First-principles data

Compound & Symmetry & Theory & Result \\
\hline
orthorhombic AgAl$_4$RhY$_2$ & Amm2 & r2SCAN & first-neighbor distance r(Rh–Al) 2.56 Å; first-neighbor distance r(Ag–Al) 2.63 Å; first-neighbor distance r(Y–Rh) 2.87 Å; first-neighbor distance r(Y–Ag) 2.93 Å \\
RbNpAu$_2$Sb$_2$ & P-3m1, #164 & r²SCAN+rVV10 & first-neighbor distance r(Au–Sb) 2.71 Å; first-neighbor distance r(Np–Au) 3.20 Å; first-neighbor distance r(Rb–Sb) 3.73 Å \\
NbPdAu & I4mm, #107 & r2SCAN & first-neighbor distance r(Nb–Pd) 2.79 Å; nearest-neighbour spacing d(Au–Au) 2.85 Å \\
ordered Mg$_2$PtIn$_{0.5}$Ga$_{0.5}$ & P-6m2, #187 & r2SCAN & first-neighbor distance r(Pt–Ga) 2.60 Å; first-neighbor distance r(Pt–In) 2.60 Å; first-neighbor distance r(Mg–Pt) 2.79 Å \\
Pd$_6$GaTe & P4/mmm, #123 & r2SCAN & first-neighbor distance r(Pd–Ga) 2.73 Å; nearest-neighbour spacing d(Pd–Pd) 2.73 Å; first-neighbor distance r(Pd–Te) 2.82 Å \\
CdThI$_6$ & P-31m, #162 & r²SCAN+rVV10 & first-neighbor distance r(Cd–I) 3.01 Å; first-neighbor distance r(Th–I) 3.07 Å \\
LaSc$_3$Fe & Pm-3m, #221 & r2SCAN & first-neighbor distance r(Sc–Fe) 2.49 Å; first-neighbor distance r(La–Sc) 3.52 Å \\
RbAgSe$_3$ & C2/c, #15 & r²SCAN+rVV10 & nearest-neighbour spacing d(Se–Se) 2.41 Å; first-neighbor distance r(Ag–Se) 2.50 Å; first-neighbor distance r(Rb–Se) 3.44 Å \\
LiCl$_3$ & P2$_1$/m, #11 & r²SCAN+rVV10 & nearest-neighbour spacing d(Cl–Cl) 2.00 Å; first-neighbor distance r(Li–Cl) 2.40 Å \\
Ca$_2$Ni$_4$Ge$_3$P & P-4m2, #115 & r2SCAN & first-neighbor distance r(Ni–Ge) 2.32 Å; first-neighbor distance r(Ni–P) 2.32 Å; first-neighbor distance r(Ca–Ge) 3.10 Å \\
TiCrFe & Amm2, #38 & r2SCAN & nearest-neighbour spacing d(Cr–Cr) 2.34 Å; first-neighbor distance r(Cr–Fe) 2.37 Å; nearest-neighbour spacing d(Fe–Fe) 2.37 Å; first-neighbor distance r(Ti–Cr) 2.75 Å; first-neighbor distance r(Ti–Fe) 2.77 Å \\
Sr$_5$Sn$_2$ & Ibam, #72 & r2SCAN & first-neighbor distance r(Sr–Sn) 3.43 Å; nearest-neighbour spacing d(Sr–Sr) 3.70 Å \\
Ba$_2$Cu$_3$O$_5$ & Immm, #71 & r2SCAN & first-neighbor distance r(Cu–O) 1.89 Å; first-neighbor distance r(Ba–O) 2.74 Å \\
Pd$_2$Pt$_5$Ga & Pbam, #55 & r2SCAN & first-neighbor distance r(Pd–Ga) 2.65 Å; first-neighbor distance r(Pt–Ga) 2.69 Å; nearest-neighbour spacing d(Pt–Pt) 2.72 Å \\
Sr$_2$RhGa$_3$ & P6$_3$/mmc, #194 & r2SCAN & nearest-neighbour spacing d(Ga–Ga) 2.66 Å; first-neighbor distance r(Rh–Ga) 2.69 Å; first-neighbor distance r(Sr–Ga) 3.21 Å \\
C15H12N2O3 & P21 & r²SCAN+rVV10 & first-neighbor distance r(C–H) 1.08 Å; first-neighbor distance r(C–N) 1.15 Å; first-neighbor distance r(C–O) 1.21 Å; nearest-neighbour spacing d(C–C) 1.34 Å \\